When HfTiMoAl [P4mm] is calculated with DFT-r2SCAN, the 3p orbital population per Al atom (occupied states) is 2.4 and the Al 3p-band center vs. EF (occupied states) is -2.52 eV.
We ran DFT-r2SCAN on the sodium gallium oxide Na8Ga2O7 [No. 14] and found that its electron DOS mass mde is 0.39 m0, its effective conduction band density of states (300 K) is 6e+18 per cm³, its gap to the next-higher conduction band is 1.40 eV, its mh is 18 m0, its valence-band density-of-states effective mass is 15 m0 and its NV (300 K) is 1.5e+21 per cm³.
When Pd2AgB [R3m] is calculated with DFT-r2SCAN, the plasma energy is 5.66 eV, the root mean square (RMS) electron velocity on the Fermi surface is 8.86 ×10⁵ m/s, the λ × ρ0 is 14.2 ×10⁻¹⁶ Ω m², the smallest principal plasma frequency is 5.11 eV, the max. plasma freq. is 6.63 eV and the figure of merit ρλ along the optimal transport axis is 12.0 ×10⁻¹⁶ Ω m².
We ran DFT-HSE06 on KEuAsO4 [P21/m] and found that its calculated energy band gap is 1.95 eV.
We ran r²SCAN+rVV10 on C12H19N3O5 [No. 5] and found that its volume is 8.4 A^3/atom.
When the Sr-Al compound Sr7Al10 [No. 166] is calculated with DFT-r2SCAN, the small-sphere absorption in water over the 400–700 nm range is 17 μm²/μm³ and the small-sphere absorption in water over the 700–1350 nm range is 5.6 μm²/μm³.
We ran DFT-r2SCAN on the Nb-Co compound Nb8Co [No. 139] and found that its K0 is 177 GPa.
When the cesium thallium iron chloride CsTlFe2Cl6 [No. 15] is calculated with r²SCAN+U+rVV10, the band center ε_3d − E_VBM of occupied Fe states is -3.71 eV, the 3p orbital population per Cl atom (occupied states) is 5.6 and the band center ε_3p − E_VBM of occupied Cl states is -2.65 eV.
When the Nb-Ru-Pd compound Nb2RuPd [No. 123] is calculated with DFT-r2SCAN, the Ru quadrupolar coupling constant CQ (absolute value) is 24.3 MHz, the maximum ruthenium nuclear quadrupole resonance (NQR) frequency is 7.28 MHz, the EFG tensor eigenvalue Vzz for Pd is 2.25 ×10²¹ V/m², the quadrupole asymmetry parameter for palladium is 0.00, the Pd quadrupolar coupling constant CQ (absolute value) is 35.9 MHz and the maximum palladium nuclear quadrupole resonance (NQR) frequency is 10.8 MHz.
We ran DFT-r2SCAN on HfAsO4F [No. 12] and found that its elastic stiffness constant C44 is 28.9 GPa, its elastic stiffness constant C55 is 71.8 GPa, its elastic stiffness constant C66 is 42.5 GPa, its elastic stiffness constant C15 is 37.6 GPa, its elastic stiffness constant C25 is 4.0 GPa and its elastic stiffness constant C35 is 31.2 GPa.
When the lanthanum copper oxide La2Cu2O5 [No. 84] is calculated with DFT-r2SCAN, the bandgap pressure coefficient αP is 1.4 meV/GPa, the calculated band gap volume deformation potential is -0.20 eV, the calculated hydrostatic deformation potential of the lowest direct gap (dE/d ln V) is -0.19 eV, the d ln M/d ln V is 0.11 and the hydrostatic bulk modulus is 139 GPa.
When the neptunium americium oxide NpAm4O10 [No. 139] is calculated with DFT-r2SCAN, the 5f orbital population per Am atom (occupied states) is 6.0, the Am 5f-band center vs. EF (occupied states) is -1.35 eV, the 2p orbital population per O atom (occupied states) is 4.6 and the O 2p-band center vs. EF (occupied states) is -3.54 eV.
We ran DFT-r2SCAN on Sc2Pt4InSi [Amm2] and found that its volume is 17.1 A^3/atom.
When ScCoO3 perovskite is calculated with r²SCAN+U, the electron band mass is 1.80 m0.
We ran DFT-r2SCAN on Cs2GaH3P4O14 [P21/c] and found that its energy above the hull (EAH) is 0.0 meV/atom, its cohesion energy is 4.86 eV atom⁻¹ and its crystal density is 3.36 g/cc.
When LaIBrF [No. 160] is calculated with r²SCAN+rVV10, the effective mass of holes in the a–b plane is 1.1 m0 and the mh* (∥ c) is 13 m0.